Simulation summary

SiO2 (amorphous, dried, strained exposed Si, 1.4 free OH/nm²), reaction SiHCl3 → SiHCl2* + Cl* (opening one of the surface's Si-O bonds), slab cell with a surface area of 1.45 nm² by rev-vdW-DF2//r²SCAN+rVV10 (remark: r2SCAN+rVV10 missed its lab check on barriers; one patch of a glass that a learned potential made; the slab has a lower form) => activation barrier (from the adsorbed state) 0.33 eV, transition-state energy (relative to the separated reactants) -0.18 eV
otherwise clean silicon(001)-2×1, strained by +3.0% in-plane, reaction PH2* → PH* + H* (decomposition of an adsorbed fragment; the group's H moves to a surface Si atom that is two bonds from its site, and its P atom bonds to a surface Si atom that is two bonds from its site) at the two atoms of one dimer (Si-PH2 and Si-H), lateral cell area of 2.51 nm² by RPBE//r²SCAN+rVV10 (remark: r2SCAN+rVV10 missed its lab check on barriers; a bare dimer is flat rather than buckled in some state; a spin crossing wasn't calculated; its electronic state is in doubt; on this stretched face a flat dimer may be lower) => activation barrier (from the start of the path) 0.80 eV, overall barrier (largest rise from any state to a later one) 1.15 eV